Simulation summary

| crystal | functional | result |
|---|---|---|
| Fm-3m CdF2(110) on F-43m GaN(110) | r²SCAN+rVV10 with HSE06 band edges | valence-band edge of CdF$_2$ above that of GaN -3.30 eV; conduction-band edge of CdF$_2$ above that of GaN -1.08 eV |
| cubic NaBr(100)/hexagonal CdSe(10-10) | r²SCAN+rVV10 with HSE06 band edges | valence-band edge of NaBr above that of CdSe -1.41 eV; conduction-band edge of NaBr above that of CdSe 2.47 eV |
| orthorhombic YScO$_3$(100)/orthorhombic CaTiO$_3$(001) | r²SCAN+rVV10 with HSE06 band edges | valence-band edge of YScO$_3$ above that of CaTiO$_3$ 0.140 eV; conduction-band edge of YScO$_3$ above that of CaTiO$_3$ 2.52 eV |
| P63/mmc Na3P(0001) on P-3m1 Ge2Sb2Te5(0001) | r²SCAN+rVV10 with HSE06 band edges | valence-band edge of Na$_3$P above that of Ge$_2$Sb$_2$Te$_5$ 0.0984 eV; conduction-band edge of Na$_3$P above that of Ge$_2$Sb$_2$Te$_5$ 0.923 eV |
| hexagonal InN(11-20)/orthorhombic PbZrO$_3$(001) | r²SCAN+rVV10 with HSE06 band edges | valence-band edge of InN above that of PbZrO$_3$ 0.568 eV; conduction-band edge of InN above that of PbZrO$_3$ -2.28 eV |
| cubic KF(100)/tetragonal K$_2$HgO$_2$(001) | r²SCAN+rVV10 with HSE06 band edges | valence-band edge of KF above that of K$_2$HgO$_2$ -2.98 eV; conduction-band edge of KF above that of K$_2$HgO$_2$ 2.13 eV |
| hexagonal ZnS(10-10) [4H polytype]/orthorhombic CuSbS$_2$(001) | r²SCAN+rVV10 with HSE06 band edges | valence-band edge of ZnS above that of CuSbS$_2$ -0.490 eV; conduction-band edge of ZnS above that of CuSbS$_2$ 1.31 eV |
| cubic NaCl(110)/cubic SiGe(110) | r²SCAN+rVV10 with HSE06 band edges | valence-band edge of NaCl above that of SiGe -4.58 eV; conduction-band edge of NaCl above that of SiGe 1.09 eV |
| F-43m GaAs(110) on Fm-3m Li2S(110) | r²SCAN+rVV10 with HSE06 band edges | valence-band edge of GaAs above that of Li$_2$S 2.30 eV; conduction-band edge of GaAs above that of Li$_2$S -0.717 eV |
| cubic NaBr(110)/monoclinic La$_2$SiO$_5$(010) | r²SCAN+rVV10 with HSE06 band edges | valence-band edge of NaBr above that of La$_2$SiO$_5$ 0.477 eV; conduction-band edge of NaBr above that of La$_2$SiO$_5$ -0.427 eV |
| 4H SiC(11-20)/monoclinic Nb$_2$O$_5$(100) | r²SCAN+rVV10 with HSE06 band edges | valence-band edge of SiC above that of Nb$_2$O$_5$ 2.01 eV; conduction-band edge of SiC above that of Nb$_2$O$_5$ 1.05 eV |
| orthorhombic Sr$_2$Nb$_2$O$_7$(010)/tetragonal SnO(001) | r²SCAN+rVV10 with HSE06 band edges | valence-band edge of Sr$_2$Nb$_2$O$_7$ above that of SnO -3.25 eV; conduction-band edge of Sr$_2$Nb$_2$O$_7$ above that of SnO 0.562 eV |